At the r2SCAN level, HfTiP (space group Pnma, orthorhombic) shows a nearest neighbours (Ti–P) of 2.50 Å and a nearest neighbours (Hf–P) of 2.68 Å.

At the r2SCAN+rVV10 level, Ac4AuS7 (space group C2/m, monoclinic) shows a nearest neighbours (Au–S) of 2.37 Å and a nearest neighbours (Ac–S) of 2.82 Å.

According to r2SCAN, Sr2InN2 (space group Cmce, orthorhombic) has a nearest neighbours (In–N) of 2.09 Å and a nearest neighbours (Sr–N) of 2.58 Å.

According to r2SCAN, Sc2Zr5Al (space group Amm2, orthorhombic) has a nearest neighbours (Zr–Al) of 3.08 Å, a nearest neighbours (Zr–Zr) of 3.08 Å and a nearest neighbours (Sc–Zr) of 3.09 Å.

At the r2SCAN level, BaAu2Si (space group Pm, monoclinic) shows a nearest neighbours (Au–Si) of 2.39 Å and a nearest neighbours (Ba–Au) of 3.33 Å.

According to r2SCAN+rVV10, Cs3Er2PuS6 (space group C2/m, monoclinic) has a nearest neighbours (Er–S) of 2.74 Å, a nearest neighbours (Pu–S) of 2.81 Å and a nearest neighbours (Cs–S) of 3.42 Å.

At the r2SCAN level, Y2Pt2Ga3 (space group C2/m, monoclinic) shows a nearest neighbours (Pt–Ga) of 2.59 Å and a nearest neighbours (Y–Pt) of 2.97 Å.

At the r2SCAN+rVV10 level, K3AlSe3 (space group P2_1/c, monoclinic) shows a nearest neighbours (Al–Se) of 2.35 Å and a nearest neighbours (K–Se) of 3.21 Å.

At the r2SCAN level, Y2MgSnN (space group P4/mmm, tetragonal) shows a nearest neighbours (Mg–N) of 2.19 Å, a nearest neighbours (Y–N) of 2.41 Å and a nearest neighbours (Y–Sn) of 3.26 Å.

At the r2SCAN+U level, MnIn2GeO6 (space group R3, rhombohedral) shows a nearest neighbours (Ge–O) of 1.89 Å, a nearest neighbours (Mn–O) of 2.08 Å and a nearest neighbours (In–O) of 2.11 Å.

According to r2SCAN, KAgTiF6 (space group P312) has a nearest neighbours (Ti–F) of 1.88 Å, a nearest neighbours (Ag–F) of 2.44 Å and a nearest neighbours (K–F) of 2.68 Å.

According to r2SCAN, BaCa2Au2 (space group I4/mmm, tetragonal) has a nearest neighbours (Au–Au) of 2.90 Å, a nearest neighbours (Ca–Au) of 3.06 Å and a nearest neighbours (Ba–Au) of 3.71 Å.

According to r2SCAN+U, copper(II) tantalate (space group Pmmm, orthorhombic) has a nearest neighbours (Ta–O) of 1.92 Å and a nearest neighbours (Cu–O) of 1.96 Å.

According to r2SCAN, Rh2PdSn (space group Fm-3m, cubic) has a nearest neighbours (Rh–Pd) of 2.72 Å and a nearest neighbours (Rh–Sn) of 2.72 Å.

According to r2SCAN, ordered Sr0.5Ca0.5SiP2 (space group I-4, tetragonal) has a nearest neighbours (Si–P) of 2.24 Å, a nearest neighbours (Ca–P) of 2.94 Å and a nearest neighbours (Sr–P) of 3.02 Å.

At the r2SCAN level, La2PtGe3 (space group Fmmm, orthorhombic) shows a nearest neighbours (Pt–Ge) of 2.45 Å, a nearest neighbours (La–Ge) of 3.30 Å and a nearest neighbours (La–Pt) of 3.31 Å.

At the r2SCAN level, CuNiZrTe3 (space group C2/m, monoclinic) shows a nearest neighbours (Ni–Te) of 2.56 Å, a nearest neighbours (Cu–Te) of 2.57 Å and a nearest neighbours (Zr–Te) of 2.78 Å.

According to r2SCAN, Ba4GdPd3O12 (space group C2/m, monoclinic) has a nearest neighbours (Pd–O) of 1.95 Å, a nearest neighbours (Gd–O) of 2.22 Å and a nearest neighbours (Ba–O) of 2.77 Å.

According to r2SCAN, Cd2(SeO3)F2 (space group Pnma, orthorhombic) has a nearest neighbours (Se–O) of 1.70 Å and a nearest neighbours (Cd–F) of 2.23 Å.

According to r2SCAN, ordered K1.5Na0.5HfO3 (space group C2/m, monoclinic) has a nearest neighbours (Hf–O) of 2.12 Å, a nearest neighbours (Na–O) of 2.40 Å and a nearest neighbours (K–O) of 2.56 Å.

According to r2SCAN+U+rVV10, K3Fe2Cl8 (space group P-1, triclinic) has a nearest neighbours (Fe–Cl) of 2.24 Å and a nearest neighbours (K–Cl) of 3.03 Å.

According to r2SCAN, CaLaSi4 (space group I-4m2) has a nearest neighbours (Si–Si) of 2.30 Å, a nearest neighbours (Ca–Si) of 3.10 Å and a nearest neighbours (La–Si) of 3.10 Å.

According to r2SCAN, Co6GaB2 (space group Immm, orthorhombic) has a nearest neighbours (B–B) of 1.78 Å, a nearest neighbours (Co–B) of 2.01 Å and a nearest neighbours (Co–Ga) of 2.31 Å.

According to r2SCAN, LaAuSn2 (space group P2_1/m, monoclinic) has a nearest neighbours (Au–Sn) of 2.69 Å and a nearest neighbours (La–Au) of 3.20 Å.

At the r2SCAN level, YMg4 (space group I4/m) shows a nearest neighbours (Mg–Mg) of 2.94 Å and a nearest neighbours (Y–Mg) of 3.31 Å.

According to r2SCAN+rVV10, BaCuBi (space group P-6m2, hexagonal) has a nearest neighbours (Cu–Bi) of 2.69 Å and a nearest neighbours (Ba–Cu) of 3.62 Å.

According to r2SCAN, La2Rh3ZnSn4 (space group P-4m2, tetragonal) has a nearest neighbours (Rh–Sn) of 2.58 Å, a nearest neighbours (Zn–Sn) of 2.68 Å and a nearest neighbours (La–Sn) of 3.45 Å.

According to r2SCAN, SrMnAl3 (space group Pm-3m, cubic) has a nearest neighbours (Mn–Al) of 2.36 Å and a nearest neighbours (Sr–Al) of 3.34 Å.

According to r2SCAN+rVV10, IrNb3S8 (space group C2/c, monoclinic) has a nearest neighbours (Nb–S) of 2.38 Å and a nearest neighbours (Ir–S) of 2.41 Å.

At the r2SCAN level, CoPt2 (space group Cm, monoclinic) shows a nearest neighbours (Co–Pt) of 2.55 Å.

According to r2SCAN, TiNbMoPd (space group P4mm) has a nearest neighbours (Nb–Mo) of 2.72 Å, a nearest neighbours (Ti–Mo) of 2.72 Å and a nearest neighbours (Ti–Pd) of 2.77 Å.

At the r2SCAN level, Hf4GaGe (space group I422, tetragonal) shows a nearest neighbours (Ga–Ge) of 2.63 Å and a nearest neighbours (Hf–Ga) of 2.84 Å.